{"compound": "Si₆GeCSn₄", "space_group": "C2", "method": "vdW-DF-cx", "remark": "doubtful: it includes the strain energy of another functional's geometry", "energy of mixing from Si3GeSn2 and Si3CSn2 in the Imm2 structure [meV/atom]": -28.45}